We ran HSE06 on L10 PdCu (remark: doubtful: it includes the strain energy of another functional's geometry) and found that its energy relative to the CsCl type structure is 3.07 meV/atom. When orthorhombic NbMo in Imma is calculated with RPA@r2SCAN, the energy relative to the CsCl type structure is 7.62 meV/atom. We ran MEAM (force field) on orthorhombic NiAl in Pmmn and found that its energy relative to the CsCl type structure is 99.11 meV/atom. When hexagonal CsBr in P63/mmc (initial structure: wurtzite) is calculated with MS2 (remark: doubtful: it includes the strain energy of another functional's geometry), the energy relative to the CsCl type structure is 37.34 meV/atom.